According to GGA-PBEsol, the (0001) face of In$_3$O$_2$ [P$\bar{3}$m1] has a surface energy of 0.2 J m⁻².
According to r²SCAN, the (111) face of MnBeB$_3$ [P2/m] has a surface energy of 2.6 J m⁻².
According to r²SCAN, the (101) face of Bi$_3$S$_4$Cl [P2$_1$/m] (remark: perhaps lowered by a distortion) has a surface energy of 0.1 J m⁻².
According to r²SCAN, the (0001) surface of Al2CS [P-3m1] has a surface energy of 0.0 J m⁻².